Relaxed structures from a DFT study of an ordered monolayer of the carboxylic acid C8H8O2 (R-COOH → RCOO* + ½ H2, R = benzyl) on bare RuAl(110)

They can include metastable forms, forms that only their symmetry keeps from distorting, and reference structures, such as a clean host or a free molecule. Many lattices were held, and may come from another functional. Learned potentials proposed many of the starting structures, and made any amorphous part.

A slab (16 Al, 16 C, 14 H, 4 O and 16 Ru atoms), relaxed in rev-vdW-DF2 with the first 16 atoms held:
66
Lattice="5.9535 0 0 0 8.4196 0 0 0 36" pbc="T T F"
Al 1.488 0 1
Al 4.465 0 1
Ru 0 2.105 1
Ru 2.977 2.105 1
Al 1.488 4.21 1
Al 4.465 4.21 1
Ru 0 6.315 1
Ru 2.977 6.315 1
Ru 0 0 3.105
Ru 2.977 0 3.105
Al 1.488 2.105 3.105
Al 4.465 2.105 3.105
Ru 0 4.21 3.105
Ru 2.977 4.21 3.105
Al 1.488 6.315 3.105
Al 4.465 6.315 3.105
Ru 0.018 2.103 5.23
Ru 2.956 2.104 5.224
Al 1.471 4.206 5.208
Al 4.474 4.205 5.176
Ru 0.018 6.314 5.23
Ru 2.956 6.313 5.225
Al 1.471 8.416 5.208
Al 4.473 8.414 5.175
Ru 2.999 4.207 7.23
Ru 3.001 8.417 7.231
Al 4.478 2.12 7.289
Al 4.479 6.328 7.288
Ru 5.942 8.417 7.35
Ru 5.944 4.207 7.35
Al 1.504 2.114 7.495
Al 1.504 6.326 7.495
O 1.667 1.823 9.365
O 1.669 6.032 9.365
O 0.111 0.195 9.47
O 0.111 4.405 9.471
C 0.917 1.005 10.024
C 0.919 5.215 10.025
H 3.257 4.168 10.205
H 3.254 8.379 10.201
H 4.999 6.96 11.148
H 5.001 2.752 11.157
C 3.201 3.905 11.268
C 3.2 8.115 11.263
C 1.026 1.016 11.526
C 1.027 5.227 11.527
H 1.201 2.056 11.85
C 4.203 3.101 11.814
H 1.203 6.266 11.85
C 4.202 7.309 11.806
H 0.068 0.674 11.946
H 0.069 4.885 11.946
C 2.147 0.148 12.061
C 2.146 4.358 12.064
C 4.182 2.763 13.167
C 4.183 6.97 13.159
C 2.122 4.004 13.422
C 2.124 8.212 13.419
H 4.964 2.127 13.591
H 4.964 6.332 13.581
H 1.298 0.137 14.048
C 3.137 3.221 13.973
C 3.139 7.428 13.967
H 1.295 4.349 14.05
H 3.102 2.952 15.032
H 3.105 7.157 15.026

A slab (16 Al, 16 C, 14 H, 4 O and 16 Ru atoms), relaxed in rev-vdW-DF2 with the first 16 atoms held:
66
Lattice="-5.9535 4.2098 0 -5.9535 -4.2098 0 0 0 36" pbc="T T F"
Ru -5.954 -2.105 1
Ru -2.977 -2.105 1
Al -10.419 0 1
Al -7.442 0 1
Al -4.465 0 1
Al -1.488 0 1
Ru -5.954 2.105 1
Ru -2.977 2.105 1
Al -7.442 -2.105 3.105
Al -4.465 -2.105 3.105
Ru -8.93 0 3.105
Ru -5.954 0 3.105
Ru -2.977 0 3.105
Ru 0 0 3.105
Al -7.442 2.105 3.105
Al -4.465 2.105 3.105
Ru -5.934 -2.105 5.227
Ru -2.997 -2.106 5.227
Al -10.439 0.002 5.208
Al -7.431 0.003 5.174
Al -4.487 0.002 5.207
Al -1.476 0.003 5.174
Ru -5.934 2.105 5.227
Ru -2.997 2.102 5.227
Ru -8.908 0.005 7.227
Ru -2.955 0.007 7.226
Al -7.424 -2.114 7.284
Al -7.425 2.095 7.283
Ru -5.964 0.006 7.358
Ru -0.012 0.007 7.358
Al -4.45 -2.112 7.491
Al -4.453 2.1 7.492
O -4.277 -1.817 9.361
O -4.277 2.393 9.363
O -5.837 -0.193 9.475
O -5.838 4.017 9.475
C -5.028 -1.004 10.025
C -5.027 3.208 10.026
H -8.635 0.035 10.209
H -2.685 0.036 10.209
H -6.896 -2.754 11.161
H -6.892 1.453 11.16
C -8.694 0.303 11.27
C -2.743 0.303 11.27
C -4.918 -1.018 11.527
C -4.916 3.195 11.528
H -4.738 -2.057 11.848
C -7.692 1.108 11.815
C -1.743 1.109 11.816
H -4.738 2.155 11.849
H -5.877 -0.681 11.948
H -5.875 3.533 11.949
C -9.752 -0.145 12.064
C -3.801 -0.146 12.064
C -7.723 -2.756 13.168
C -7.718 1.452 13.167
C -9.781 0.216 13.421
C -3.831 0.214 13.421
H -6.944 -2.117 13.592
H -6.937 2.089 13.591
H -10.612 -0.125 14.047
H -4.662 -0.128 14.047
C -8.768 1 13.972
C -2.819 0.999 13.972
H -8.806 1.274 15.029
H -2.858 1.274 15.029

A slab (16 Al, 16 C, 14 H, 4 O and 16 Ru atoms), relaxed in rev-vdW-DF2 with the first 16 atoms held:
66
Lattice="-5.9535 4.2098 0 -5.9535 -4.2098 0 0 0 36" pbc="T T F"
Ru -5.954 -2.105 1
Ru -2.977 -2.105 1
Al -10.419 0 1
Al -7.442 0 1
Al -4.465 0 1
Al -1.488 0 1
Ru -5.954 2.105 1
Ru -2.977 2.105 1
Al -7.442 -2.105 3.105
Al -4.465 -2.105 3.105
Ru -8.93 0 3.105
Ru -5.954 0 3.105
Ru -2.977 0 3.105
Ru 0 0 3.105
Al -7.442 2.105 3.105
Al -4.465 2.105 3.105
Ru -5.947 -2.108 5.195
Al -10.406 0 5.186
Al -7.43 -0.005 5.242
Al -4.485 0.003 5.204
Al -1.48 0.007 5.201
Ru -8.906 2.097 5.242
Ru -5.974 2.112 5.237
Ru -2.988 2.106 5.207
Al -7.431 -2.126 7.245
Ru -5.925 -4.179 7.334
Al -4.463 -2.099 7.277
Ru -2.982 0.052 7.271
Al -4.5 2.079 7.312
Ru -8.908 -0.045 7.366
Ru -5.995 -0.022 7.445
Al -7.455 2.121 7.422
O -2.063 -1.366 9.159
O -8.64 0.025 9.438
O -0.268 -0.024 9.447
O -6.373 -0.026 9.537
C -1.377 -0.491 9.842
C -7.537 -0.037 10.076
H -4.357 -1.238 10.65
H -10.16 -0.815 10.728
H -2.7 0.863 10.71
C -1.992 0.096 11.089
C -3.939 -1.427 11.643
C -7.6 -0.065 11.588
H -1.206 0.643 11.623
C -9.892 -1.222 11.703
H -7.823 0.98 11.884
C -2.728 -0.831 12.02
H -6.594 -0.293 11.97
H -5.836 2.013 11.951
H -5.549 -2.726 12.229
C -8.631 -0.953 12.253
C -4.866 2.22 12.408
C -4.618 -2.25 12.541
C -2.221 -1.069 13.304
C -8.333 -1.464 13.525
H -1.28 -0.599 13.604
C -4.57 1.727 13.68
C -4.111 -2.484 13.821
H -7.352 -1.262 13.967
C -2.905 -1.891 14.201
H -5.301 1.123 14.225
C -3.318 1.996 14.237
H -4.642 -3.146 14.51
H -3.063 1.605 15.225
H -8.447 2.139 15.198

A slab (20 Al, 16 C, 14 H, 4 O and 20 Ru atoms), relaxed in rev-vdW-DF2 with the first 20 atoms held:
74
Lattice="2.9768 8.4196 0 -5.9535 4.2098 0 0 0 36" pbc="T T F"
Ru -2.977 2.105 1
Ru 0 2.105 1
Al -4.465 4.21 1
Al -1.488 4.21 1
Al 1.488 4.21 1
Ru -2.977 6.315 1
Ru 0 6.315 1
Al -1.488 8.42 1
Al 1.488 8.42 1
Ru -2.977 10.524 1
Ru 0 0 3.105
Al -1.488 2.105 3.105
Ru -2.977 4.21 3.105
Ru 0 4.21 3.105
Al -4.465 6.315 3.105
Al -1.488 6.315 3.105
Al 1.488 6.315 3.105
Ru -2.977 8.42 3.105
Ru 0 8.42 3.105
Al -1.488 10.524 3.105
Ru 0.022 2.117 5.237
Al -4.451 4.216 5.211
Al -1.524 4.214 5.161
Ru -0.005 6.305 5.217
Al -1.479 8.41 5.24
Al 1.483 8.413 5.229
Ru -2.963 10.526 5.204
Ru 0.011 10.506 5.197
Ru -3.009 6.336 5.255
Al -4.431 8.433 5.255
Al -1.524 6.334 7.235
Al 1.515 6.299 7.24
Al -1.442 10.504 7.199
Al -1.488 2.065 7.252
Ru -5.877 4.191 7.324
Ru -3.007 4.211 7.346
Ru -0.1 4.234 7.261
Al -4.508 6.371 7.484
Ru 0.05 8.386 7.49
Ru -2.88 8.475 7.568
O -5.601 4.121 9.444
O -3.333 4.233 9.423
O -0.09 4.226 9.431
O -4.769 6.584 9.403
C -2.027 7.188 9.402
C -0.542 7.179 9.384
C -1.996 9.602 9.406
C -0.508 9.589 9.389
H -0.091 6.215 9.628
C 0.191 8.375 9.63
H -0.003 10.523 9.643
H -2.494 6.243 9.695
C -2.719 8.405 9.714
H -2.474 10.532 9.712
C 0.914 3.56 9.813
C -4.462 4.208 10.019
H 1.212 8.368 10.019
C -3.95 8.433 10.616
H 1.724 5.258 10.867
C -4.457 4.255 11.542
H -3.751 7.878 11.55
H -4.782 5.276 11.815
H -2.267 11.99 11.902
C -3.119 3.922 12.15
H -2.407 5.961 12.156
H -0.547 10.222 12.269
C -2.786 2.593 12.441
C -2.164 4.918 12.383
C -1.525 2.265 12.941
C -0.904 4.597 12.888
H -0.173 5.391 13.067
H -1.283 1.223 13.164
C -0.578 3.268 13.165
H 0.404 3.014 13.572

A slab (20 Al, 16 C, 14 H, 4 O and 20 Ru atoms), relaxed in rev-vdW-DF2 with the first 20 atoms held:
74
Lattice="2.9768 8.4196 0 -5.9535 4.2098 0 0 0 36" pbc="T T F"
Ru -2.977 2.105 1
Ru 0 2.105 1
Al -4.465 4.21 1
Al -1.488 4.21 1
Al 1.488 4.21 1
Ru -2.977 6.315 1
Ru 0 6.315 1
Al -1.488 8.42 1
Al 1.488 8.42 1
Ru -2.977 10.524 1
Ru 0 0 3.105
Al -1.488 2.105 3.105
Ru -2.977 4.21 3.105
Ru 0 4.21 3.105
Al -4.465 6.315 3.105
Al -1.488 6.315 3.105
Al 1.488 6.315 3.105
Ru -2.977 8.42 3.105
Ru 0 8.42 3.105
Al -1.488 10.524 3.105
Ru -2.965 2.113 5.213
Ru 0 2.101 5.227
Al 1.474 4.207 5.244
Ru -2.976 6.313 5.213
Ru -0.004 6.314 5.206
Al -1.496 8.428 5.206
Al 1.49 8.418 5.211
Ru -2.984 10.533 5.187
Al -4.448 4.215 5.261
Al -1.482 4.206 5.255
Al -1.491 6.297 7.219
Al -1.499 10.583 7.219
Al -1.481 2.087 7.264
Al -4.448 6.305 7.264
Al 1.47 6.304 7.253
Ru -0.066 8.434 7.329
Ru 2.924 8.404 7.403
Ru -2.919 8.455 7.356
Ru -2.929 4.191 7.525
Ru 0.016 4.204 7.492
C -2.209 5.376 9.426
C -0.729 5.439 9.37
O 2.74 8.135 9.431
O -0.399 8.588 9.413
C -2.061 2.95 9.494
O -2.664 8.564 9.452
C -0.59 3.008 9.592
C 0.051 4.278 9.645
H -0.264 6.399 9.615
C -2.852 4.127 9.673
H -2.721 6.294 9.725
H -2.511 1.988 9.758
H -4.776 6.07 9.997
C -1.526 8.676 10.023
H -3.846 4.063 10.121
H 1.049 4.371 10.083
C 0.138 1.921 10.363
C -0.435 0.508 10.455
H 0.188 2.288 11.403
O 2.014 8.541 11.507
C -1.481 8.986 11.507
H -1.374 10.086 11.579
H -0.547 8.556 11.909
H -3.727 10.449 12.089
C -2.71 8.54 12.258
C -3.78 9.42 12.463
H -1.967 6.536 12.586
C -2.802 7.228 12.741
C 1.032 4.78 13.145
H 0.209 5.481 13.309
C -3.942 6.799 13.424
C 0.947 3.472 13.628
H -4.001 5.775 13.799
H 0.056 3.138 14.164
